Relaxed structures from a DFT study of B on Ga's site at the threading screw (c-type) dislocation in GaN (P63mc)

They can include metastable forms and reference structures, such as a clean host or a free molecule. Learned potentials proposed many of the starting structures, and made any amorphous part.

The defect in the dipole's cell (BGa335N336, charge +1, net moment 1 μB), relaxed in r2SCAN:
672
Lattice="17.5781 -19.2567 2.5678 20.6375 19.2567 -2.5087 0 0 10.3674" pbc="T T T"
N 15.374 13.302 -1.404
N 16.966 10.533 -1.346
N 23.315 10.555 -1.301
N 24.889 13.329 -1.291
N 20.139 10.548 -1.246
N 18.538 13.314 -1.197
N 21.714 13.323 -1.164
N 20.099 16.088 -0.955
N 23.278 16.096 -0.994
Ga 13.754 8.693 -0.924
Ga 26.524 8.728 -0.878
Ga 15.346 11.45 -0.811
Ga 15.352 5.944 -0.664
Ga 24.946 5.964 -0.668
Ga 16.946 8.699 -0.69
Ga 23.337 8.718 -0.664
Ga 24.922 11.477 -0.73
Ga 20.141 8.712 -0.6
Ga 18.535 11.457 -0.625
Ga 21.73 11.467 -0.599
Ga 16.926 14.209 -0.584
Ga 18.552 5.958 -0.513
Ga 21.748 5.968 -0.511
Ga 20.119 14.213 -0.467
Ga 23.313 14.223 -0.512
N 4.237 3.236 -0.25
Ga 16.966 3.209 -0.331
Ga 20.165 3.218 -0.28
Ga 23.361 3.226 -0.343
Ga 18.502 16.96 -0.253
Ga 21.69 16.966 -0.23
Ga 12.199 0.462 0.017
Ga 15.394 0.467 -0.011
Ga 18.588 0.468 0.001
Ga 21.779 0.476 0.009
Ga 24.975 0.494 -0.022
N 32.813 3.272 0.048
N 7.489 3.225 0.056
N 9.258 0.387 0.233
Ga 2.62 2.285 0.233
Ga 23.4 -2.268 0.378
Ga 34.432 2.247 0.409
Ga 5.821 2.284 0.352
N 28.283 -3.163 0.478
Ga 13.828 -2.279 0.481
N 9.053 5.944 0.497
N 31.235 5.988 0.518
Ga 26.591 -2.248 0.613
N 29.548 3.289 0.7
N 10.622 8.698 0.689
Ga 24.987 -5.023 0.777
N 8.943 -3.141 0.776
N 10.739 3.209 0.803
N 29.655 8.743 0.754
N 7.425 -5.922 0.923
Ga 12.243 -5.015 0.911
Ga 10.631 -2.239 0.937
Ga 9.049 2.382 0.868
Ga 7.393 5.027 0.869
Ga 32.918 5.121 0.9
N 28.039 6 0.946
Ga 31.29 2.771 0.995
N 12.226 5.939 0.966
N 13.796 8.692 1.032
Ga 26.573 -7.787 1.073
N 31.38 -3.164 1.127
Ga 8.988 7.772 1.144
N 26.479 8.744 1.077
N 15.391 11.439 1.144
Ga 10.65 -7.76 1.15
Ga 28.161 -5.002 1.177
N 24.894 11.501 1.226
N 5.803 -3.161 1.314
N 15.379 5.916 1.293
N 24.915 5.947 1.288
N 16.969 8.684 1.265
N 23.319 8.717 1.29
N 18.553 11.462 1.328
Ga 29.742 -7.797 1.438
Ga 9.059 -4.978 1.365
N 13.807 3.133 1.433
N 26.525 3.161 1.354
Ga 10.585 5.019 1.385
Ga 29.67 5.123 1.369
N 18.562 5.929 1.443
N 21.743 5.941 1.444
N 20.144 8.702 1.354
N 21.725 11.479 1.354
N 16.97 14.225 1.37
N 23.301 14.255 1.443
Ga 7.474 -7.764 1.505
N 34.501 -3.163 1.507
Ga 29.767 -2.195 1.522
Ga 12.167 7.78 1.53
N 20.131 14.238 1.487
N 28.361 0.351 1.597
N 16.984 3.161 1.626
N 23.356 3.174 1.614
Ga 28.103 7.835 1.565
Ga 13.758 10.529 1.638
Ga 31.326 -5.036 1.668
N 7.154 -0.369 1.661
N 20.171 3.173 1.676
Ga 26.516 10.578 1.723
N 18.537 16.998 1.7
N 21.701 17.004 1.725
Ga 5.869 -5.027 1.785
N 4.148 -0.389 1.804
N 32.809 -0.341 1.817
Ga 26.531 5.046 1.834
Ga 15.351 7.777 1.833
Ga 15.366 13.251 1.829
Ga 7.389 -2.25 1.887
N 0.997 -0.406 1.85
N 36.026 -0.402 1.909
N 15.422 0.393 1.945
N 25.013 0.403 1.943
Ga 28.132 2.259 1.858
Ga 13.757 5.023 1.862
Ga 24.932 7.807 1.855
Ga 16.951 10.522 1.885
Ga 23.332 10.558 1.927
Ga 24.921 13.324 1.937
N 29.63 -0.264 2.035
N 12.253 0.287 1.973
N 18.604 0.416 1.957
N 21.798 0.42 1.967
Ga 12.234 2.217 2.05
Ga 18.549 7.786 1.992
Ga 21.742 7.8 2.001
Ga 20.14 10.543 1.983
Ga 18.539 13.284 2.031
Ga 32.89 -2.28 2.13
Ga 16.957 5.038 2.092
Ga 23.346 5.052 2.087
Ga 21.728 13.302 2.065
Ga 4.238 -2.278 2.185
N 2.609 2.351 2.189
Ga 20.154 5.046 2.16
Ga 23.312 16.06 2.233
N 15.364 -16.039 2.326
N 18.59 -16.029 2.256
N 17.024 -2.336 2.277
N 20.219 -2.327 2.258
N 23.424 -2.328 2.336
Ga 8.8 0.343 2.307
Ga 15.388 2.286 2.313
Ga 24.955 2.303 2.282
N 5.798 2.379 2.301
Ga 20.118 16.041 2.273
N 13.84 -2.359 2.433
Ga 18.575 2.297 2.393
Ga 21.766 2.304 2.393
N 34.422 2.354 2.369
N 16.998 -13.291 2.513
N 20.208 -13.288 2.513
N 18.62 -5.068 2.484
N 21.818 -5.065 2.53
N 18.61 -10.549 2.61
N 17.017 -7.806 2.633
N 20.216 -7.807 2.616
N 15.423 -5.076 2.586
N 26.657 -2.349 2.589
Ga 2.585 0.461 2.587
Ga 5.707 0.473 2.582
N 13.814 -13.258 2.672
N 23.423 -13.294 2.689
N 15.414 -10.538 2.694
N 21.816 -10.549 2.683
N 25.015 -5.057 2.731
Ga 17.014 -0.452 2.697
Ga 20.196 -0.447 2.698
Ga 23.387 -0.439 2.722
Ga 26.589 -0.443 2.742
Ga 34.448 0.443 2.675
Ga 37.631 0.451 2.664
Ga 31.351 0.594 2.671
Ga 16.997 -16.981 2.808
N 13.816 -7.808 2.803
N 23.417 -7.805 2.751
Ga 13.85 -0.457 2.751
N 8.963 2.269 2.824
N 31.238 2.501 2.832
N 7.422 5.057 2.823
N 25.018 -10.556 2.911
N 12.205 -10.524 2.928
N 12.232 -5.086 2.864
N 10.677 -2.419 2.897
N 32.861 5.102 2.851
N 26.605 -7.805 3.029
Ga 18.622 -3.199 2.976
Ga 21.807 -3.193 3.009
Ga 4.197 3.21 2.976
Ga 15.424 -14.229 3.145
Ga 18.607 -14.225 3.066
Ga 21.792 -14.224 3.147
N 10.609 -7.763 3.108
N 28.203 -5.071 3.134
Ga 15.447 -3.205 3.067
Ga 10.716 -0.532 3.104
N 9.033 7.762 3.102
Ga 17.021 -11.468 3.246
Ga 20.204 -11.468 3.242
Ga 17.032 -5.954 3.205
Ga 20.212 -5.952 3.18
Ga 25.001 -3.178 3.179
Ga 15.438 -8.704 3.349
Ga 18.618 -8.711 3.259
Ga 21.799 -8.711 3.321
Ga 23.393 -5.949 3.305
N 9.007 -4.986 3.327
Ga 7.375 3.176 3.269
Ga 32.939 3.245 3.338
N 10.63 4.968 3.347
N 29.629 5.06 3.321
Ga 23.386 -11.473 3.399
Ga 13.845 -11.434 3.407
N 29.787 -7.805 3.394
Ga 13.856 -5.963 3.388
Ga 12.302 -3.233 3.365
Ga 24.977 -8.719 3.532
N 7.43 -7.748 3.462
N 29.923 -2.486 3.47
N 12.207 7.748 3.488
N 28.067 7.807 3.521
Ga 12.242 -8.686 3.582
Ga 26.558 -5.962 3.596
N 31.413 -5.087 3.62
N 13.79 10.524 3.594
Ga 10.654 -11.431 3.708
Ga 10.654 -5.922 3.731
N 5.838 -4.977 3.743
Ga 28.189 -3.246 3.687
Ga 8.981 5.92 3.721
Ga 31.294 5.97 3.744
N 26.485 10.57 3.679
N 7.422 -2.169 3.846
N 27.987 2.217 3.818
N 13.802 4.983 3.82
N 26.478 5.026 3.791
N 15.381 7.76 3.788
N 24.903 7.795 3.811
N 16.964 10.533 3.839
N 15.369 13.3 3.783
Ga 9.062 -8.677 3.913
Ga 28.152 -8.722 3.861
N 18.558 7.777 3.946
Ga 10.574 8.691 3.916
N 20.139 10.549 3.937
N 23.313 10.559 3.882
N 24.888 13.332 3.893
Ga 29.749 -5.978 4.021
Ga 9.075 -3.158 3.981
N 12.246 2.176 3.994
Ga 10.568 3.135 3.996
Ga 29.608 3.246 3.954
N 16.975 5.009 4.047
N 23.318 5.032 4.041
N 21.731 7.79 3.954
Ga 29.701 8.736 3.983
N 18.54 13.309 3.986
N 21.714 13.323 4.02
Ga 7.473 -5.921 4.15
N 32.977 -2.259 4.078
N 4.244 -2.231 4.141
Ga 29.742 -0.704 4.098
N 20.15 5.023 4.114
N 24.889 2.272 4.235
Ga 12.158 5.926 4.193
Ga 28.099 5.993 4.192
N 20.099 16.085 4.23
N 23.278 16.096 4.191
N 15.391 2.246 4.267
N 18.57 2.263 4.347
N 21.742 2.271 4.347
Ga 13.752 8.692 4.259
Ga 26.517 8.738 4.309
Ga 31.387 -3.311 4.38
Ga 15.343 11.448 4.375
Ga 5.888 -3.171 4.539
N 2.63 0.501 4.541
N 5.839 0.534 4.515
Ga 15.35 5.945 4.52
Ga 24.929 5.979 4.518
Ga 16.944 8.699 4.495
Ga 23.332 8.724 4.52
Ga 24.92 11.481 4.455
N 31.306 0.419 4.648
N 34.482 0.486 4.631
N 37.656 0.491 4.62
Ga 26.519 3.232 4.582
Ga 20.139 8.713 4.584
Ga 18.535 11.455 4.559
Ga 21.728 11.469 4.585
Ga 16.929 14.201 4.599
Ga 34.517 -3.233 4.725
N 13.78 -0.506 4.707
N 16.985 -0.489 4.652
N 20.169 -0.483 4.652
N 23.326 -0.483 4.675
N 26.41 -0.489 4.703
Ga 13.748 3.197 4.655
Ga 18.548 5.96 4.671
Ga 21.74 5.973 4.673
Ga 20.119 14.211 4.718
Ga 23.312 14.224 4.673
N 16.992 -16.916 4.765
Ga 23.335 3.237 4.842
N 18.604 -3.225 4.931
Ga 7.5 -0.401 4.9
N 4.243 3.238 4.933
Ga 16.961 3.21 4.853
Ga 20.153 3.221 4.904
Ga 18.499 16.952 4.933
N 18.601 -14.176 5.02
N 15.396 -3.228 5.023
N 21.807 -3.225 4.966
Ga 4.247 -0.448 5.038
Ga 28.021 0.468 4.952
Ga 21.689 16.965 4.955
N 15.402 -14.179 5.099
N 21.799 -14.169 5.101
N 20.215 -5.965 5.134
N 25.01 -3.228 5.137
Ga 1.044 -0.462 5.08
Ga 32.891 -0.51 5.061
Ga 36.072 -0.477 5.141
N 10.462 -0.403 5.086
N 17.006 -11.441 5.2
N 20.208 -11.44 5.195
N 18.611 -8.703 5.212
N 17.009 -5.962 5.159
Ga 12.198 0.462 5.201
Ga 15.39 0.467 5.173
Ga 18.576 0.469 5.185
Ga 21.747 0.479 5.194
Ga 24.885 0.506 5.173
N 7.492 3.226 5.24
N 15.408 -8.696 5.303
N 21.816 -8.707 5.275
N 13.797 -5.955 5.344
N 23.419 -5.969 5.261
N 12.166 -3.2 5.329
N 32.836 3.223 5.27
N 23.411 -11.453 5.354
N 13.809 -11.427 5.361
N 9.259 0.388 5.417
Ga 2.629 2.286 5.417
Ga 15.418 -16.059 5.546
Ga 18.597 -16.052 5.483
N 12.2 -8.691 5.538
N 25.017 -8.723 5.489
Ga 17.011 -2.281 5.506
Ga 20.198 -2.279 5.486
Ga 5.825 2.285 5.536
N 26.615 -5.968 5.556
N 28.225 -3.195 5.647
Ga 23.379 -2.27 5.56
Ga 34.482 2.248 5.603
Ga 17.017 -13.299 5.743
Ga 20.195 -13.297 5.742
N 10.61 -11.45 5.664
N 10.589 -5.927 5.691
Ga 18.615 -5.032 5.714
Ga 13.826 -2.279 5.665
N 9.054 5.946 5.681
N 31.241 5.967 5.697
Ga 18.612 -10.542 5.84
N 28.198 -8.734 5.819
Ga 20.208 -7.788 5.846
Ga 15.429 -5.031 5.817
Ga 21.799 -5.033 5.759
Ga 26.543 -2.258 5.787
Ga 13.854 -13.273 5.915
Ga 23.377 -13.306 5.916
Ga 15.434 -10.532 5.927
Ga 21.795 -10.546 5.912
N 9.019 -8.69 5.869
Ga 17.024 -7.784 5.865
Ga 31.284 2.233 5.866
N 29.613 3.194 5.891
N 10.622 8.7 5.872
N 29.66 8.733 5.938
Ga 13.836 -7.779 6.034
Ga 23.391 -7.793 5.98
N 29.784 -5.961 5.979
Ga 24.975 -5.029 5.96
N 8.942 -3.139 5.96
N 10.74 3.21 5.987
Ga 24.98 -10.56 6.139
N 7.425 -5.919 6.107
Ga 12.243 -5.014 6.095
Ga 10.631 -2.238 6.122
Ga 9.05 2.383 6.053
Ga 7.395 5.028 6.053
Ga 32.888 5.039 6.081
N 12.226 5.94 6.149
N 28.08 5.958 6.144
Ga 12.243 -10.527 6.158
N 13.795 8.696 6.215
Ga 10.65 -7.757 6.335
Ga 26.566 -7.795 6.257
N 31.35 -3.169 6.322
Ga 8.988 7.773 6.328
N 26.491 8.729 6.264
N 15.382 11.453 6.329
Ga 28.138 -5.025 6.361
N 16.967 8.689 6.449
N 24.898 11.497 6.41
Ga 9.059 -4.976 6.55
N 5.803 -3.16 6.498
N 26.531 3.149 6.544
Ga 29.726 5.025 6.54
N 15.379 5.918 6.477
N 24.923 5.942 6.474
N 20.145 8.702 6.538
N 23.323 8.715 6.475
N 18.553 11.461 6.512
N 21.725 11.479 6.539
Ga 29.737 -7.801 6.62
N 13.806 3.134 6.617
Ga 10.586 5.02 6.569
N 18.562 5.931 6.627
N 21.745 5.941 6.628
N 16.968 14.217 6.552
N 23.299 14.255 6.627
Ga 7.473 -7.761 6.69
N 34.507 -3.179 6.679
Ga 29.676 -2.268 6.663
Ga 12.167 7.781 6.714
Ga 28.119 7.807 6.747
N 20.126 14.239 6.672
N 7.155 -0.367 6.846
N 16.983 3.163 6.81
N 23.354 3.175 6.8
Ga 13.755 10.533 6.822
Ga 31.314 -5.049 6.854
N 28.213 0.323 6.938
N 20.169 3.175 6.861
Ga 26.521 10.57 6.906
N 18.517 16.997 6.887
N 21.692 17.004 6.909
Ga 5.869 -5.025 6.969
N 1.002 -0.407 7.037
N 4.15 -0.388 6.989
N 32.871 -0.395 7.019
Ga 13.757 5.024 7.046
Ga 26.545 5.039 7.015
Ga 15.35 7.779 7.017
Ga 24.937 7.803 7.04
Ga 15.348 13.271 7.01
Ga 7.389 -2.249 7.072
N 36.04 -0.41 7.104
N 15.42 0.393 7.129
N 18.599 0.416 7.142
N 24.983 0.405 7.136
Ga 28.158 2.275 7.062
Ga 16.946 10.53 7.068
Ga 23.333 10.557 7.112
Ga 24.921 13.322 7.12
N 12.252 0.288 7.157
N 21.787 0.421 7.153
Ga 12.235 2.217 7.234
Ga 18.548 7.789 7.176
Ga 21.744 7.8 7.185
Ga 20.139 10.543 7.168
Ga 18.535 13.281 7.216
Ga 21.725 13.303 7.248
Ga 32.894 -2.315 7.312
N 29.477 -0.364 7.322
Ga 16.957 5.039 7.276
Ga 20.154 5.048 7.344
Ga 23.349 5.052 7.272
N 18.604 -16.024 7.439
Ga 4.237 -2.277 7.37
N 20.213 -2.327 7.442
N 2.612 2.351 7.373
Ga 23.306 16.061 7.417
N 15.394 -16.029 7.504
N 17.021 -2.336 7.461
N 23.411 -2.327 7.52
Ga 8.801 0.344 7.492
Ga 15.388 2.287 7.497
Ga 24.955 2.305 7.47
N 5.8 2.38 7.486
Ga 20.106 16.046 7.457
N 13.838 -2.36 7.617
Ga 18.574 2.298 7.577
Ga 21.765 2.304 7.578
N 34.449 2.331 7.56
N 17.001 -13.288 7.697
N 20.21 -13.286 7.697
N 18.617 -5.07 7.668
N 21.815 -5.066 7.714
N 18.61 -10.548 7.794
N 17.014 -7.809 7.818
N 20.215 -7.808 7.8
N 15.421 -5.077 7.77
N 26.622 -2.352 7.76
Ga 31.314 0.445 7.807
Ga 2.586 0.461 7.773
Ga 5.707 0.474 7.767
N 13.799 -13.282 7.867
N 23.425 -13.292 7.873
N 15.408 -10.545 7.88
N 21.817 -10.549 7.866
N 23.416 -7.806 7.935
N 25.008 -5.058 7.916
Ga 13.849 -0.457 7.935
Ga 17.012 -0.452 7.881
Ga 20.192 -0.446 7.884
Ga 23.377 -0.439 7.912
Ga 26.561 -0.449 7.929
Ga 34.449 0.425 7.876
Ga 37.633 0.449 7.852
N 31.262 2.329 7.912
Ga 17.017 -16.977 7.992
N 13.814 -7.81 7.987
N 12.232 -5.087 8.048
N 8.964 2.27 8.009
N 7.423 5.058 8.007
N 32.855 5.067 8.033
N 25.019 -10.554 8.096
N 12.203 -10.532 8.113
N 10.676 -2.42 8.082
Ga 18.609 -14.222 8.25
N 26.605 -7.799 8.213
Ga 18.619 -3.2 8.16
Ga 21.801 -3.194 8.194
Ga 4.199 3.211 8.16
Ga 15.426 -14.226 8.329
Ga 21.794 -14.222 8.331
N 10.609 -7.766 8.292
N 28.199 -5.045 8.321
Ga 15.446 -3.206 8.251
Ga 10.715 -0.533 8.288
N 9.035 7.764 8.286
Ga 17.021 -11.468 8.43
Ga 20.204 -11.467 8.425
Ga 18.617 -8.711 8.443
Ga 17.03 -5.956 8.389
Ga 20.21 -5.953 8.364
Ga 24.986 -3.181 8.365
Ga 32.883 3.184 8.428
Ga 15.435 -8.71 8.533
Ga 21.799 -8.711 8.505
Ga 23.389 -5.95 8.49
N 9.006 -4.988 8.511
Ga 12.301 -3.235 8.549
Ga 7.377 3.177 8.453
N 10.631 4.969 8.531
N 29.665 5.006 8.499
Ga 13.836 -11.454 8.59
Ga 23.387 -11.471 8.584
N 7.432 -7.752 8.647
N 29.783 -7.797 8.577
Ga 13.855 -5.966 8.572
Ga 24.977 -8.716 8.717
N 29.845 -2.372 8.667
N 12.209 7.749 8.672
N 28.078 7.787 8.702
Ga 12.241 -8.693 8.766
Ga 26.557 -5.955 8.783
N 31.382 -5.053 8.804
N 13.793 10.525 8.778
Ga 10.656 -11.455 8.889
Ga 10.653 -5.925 8.915
N 5.838 -4.978 8.928
Ga 28.144 -3.216 8.878
B 29.823 -0.906 8.89
Ga 8.982 5.921 8.905
Ga 31.301 5.955 8.918
N 26.488 10.562 8.862
Ga 28.151 -8.72 9.046
N 7.42 -2.17 9.031
N 28.078 2.187 9.017
N 13.803 4.983 9.004
N 26.499 4.998 8.971
N 15.383 7.76 8.972
N 24.91 7.783 8.995
Ga 9.063 -8.686 9.097
Ga 29.721 3.172 9.098
N 18.56 7.775 9.13
N 21.735 7.786 9.139
Ga 10.576 8.693 9.1
Ga 29.738 -5.971 9.209
Ga 9.074 -3.159 9.165
N 32.97 -2.31 9.249
N 12.248 2.176 9.179
Ga 10.569 3.135 9.18
N 16.978 5.008 9.231
N 23.329 5.024 9.225
Ga 29.704 8.728 9.164
Ga 7.473 -5.923 9.333
N 4.24 -2.231 9.325
N 20.156 5.021 9.298
N 24.928 2.264 9.42
Ga 12.159 5.926 9.376
Ga 28.121 5.963 9.355
N 15.395 2.246 9.451
N 18.578 2.263 9.532
N 21.759 2.269 9.532
Ga 31.335 -3.265 9.557
N 30.928 -0.179 9.56
Ga 5.885 -3.171 9.723
N 2.613 0.498 9.726
N 5.832 0.533 9.7
N 16.993 -0.488 9.836
N 20.19 -0.481 9.839
N 34.341 0.465 9.83
N 37.609 0.486 9.808
Ga 13.751 3.196 9.839
Ga 26.573 3.201 9.764
N 16.999 -16.919 9.95
Ga 34.504 -3.245 9.915
N 13.783 -0.505 9.891
N 23.38 -0.477 9.866
N 26.548 -0.481 9.887
Ga 28.269 0.39 9.984
N 18.611 -3.223 10.115
Ga 7.496 -0.401 10.084
N 18.603 -14.177 10.204
N 15.399 -3.227 10.207
N 21.822 -3.22 10.151
Ga 32.706 -0.568 10.21
Ga 4.237 -0.448 10.221
N 15.406 -14.185 10.284
N 21.8 -14.168 10.285
N 17.01 -5.962 10.343
N 20.219 -5.962 10.319
N 25.041 -3.216 10.327
Ga 1.018 -0.46 10.262
Ga 36.002 -0.476 10.319
N 10.461 -0.403 10.27
N 17.007 -11.442 10.384
N 20.21 -11.439 10.379
N 18.613 -8.702 10.396
N 23.428 -5.964 10.446
N 23.413 -11.45 10.538
N 13.807 -11.439 10.544
N 15.407 -8.699 10.487
N 21.819 -8.705 10.459
N 13.798 -5.956 10.528
N 12.168 -3.2 10.513
Ga 15.42 -16.064 10.734
Ga 18.599 -16.052 10.667
N 12.201 -8.695 10.722
N 25.022 -8.718 10.673
N 26.632 -5.955 10.741
Ga 17.015 -2.281 10.689
Ga 20.207 -2.278 10.67
N 10.613 -11.461 10.847
Ga 17.018 -13.3 10.926
Ga 20.196 -13.296 10.926
N 10.589 -5.929 10.875
Ga 18.617 -5.031 10.897
Ga 21.805 -5.03 10.943
Ga 18.612 -10.542 11.024
N 28.202 -8.731 11.003
Ga 17.024 -7.785 11.048
Ga 20.209 -7.786 11.03
Ga 15.43 -5.032 11
Ga 13.845 -13.293 11.081
Ga 23.379 -13.304 11.099
Ga 15.431 -10.537 11.107
Ga 21.797 -10.544 11.096
N 9.02 -8.696 11.053
Ga 13.836 -7.781 11.217
Ga 23.395 -7.789 11.164
N 29.796 -5.958 11.165
Ga 24.982 -10.557 11.323
Ga 12.244 -10.533 11.338
